* wurtsalt ZrZnN2 (space group P3m1, trigonal): r²SCAN energy above hull 0.0 meV/atom, cohesive energy 5.31 eV/atom, density 6.24 g/cm³
* zinc beryllium telluride (ZnBe3Te4) (space group P-43m, cubic), Al dopant on a Zn site (AlZn): r2SCAN with HSE06 band edges transition level above valence band (+1/-1) 2.48 eV, transition level below conduction band (+1/-1) 0.23 eV
* ZnHPO4·H2O (space group P-1, triclinic): r2SCAN+rVV10 exfoliation energy 46.0 meV/Å², exfoliation energy 37 meV/atom, exfoliation energy without relaxing the layer 63.9 meV/Å², layer ionisation energy 6.05 eV
* Ti-W compound TiW (space group Amm2, orthorhombic), (011) surface, outermost layer Ti, subsurface Ti and 2 W: r²SCAN work function 3.29 eV
* ZnWO4 (space group P2/c), interstitial O, in the growth that favours it most: r2SCAN with HSE06 band edges (remark: further charges may be stable) formation energy with Fermi level in mid gap 3.23 eV
* Ca4GeN4 (space group P21/c, monoclinic), (100) surface, outermost layer Ca, subsurface N: r²SCAN outer atoms move out from slab middle (Ca) -0.02 Å
* zinc-blende boron nitride, Ar hopping between interstitial positions, q = 0: HSE migration barrier (in all three dimensions) 1.26 eV
* yttrium scandium oxide (Y3ScO6) (space group R-3, rhombohedral), Cl dopant on an O site (ClO), site 18f at 0.03 0.21 0.4: r2SCAN with HSE06 band edges emission width at 300 K (hole capture at charge 0) 0.68 eV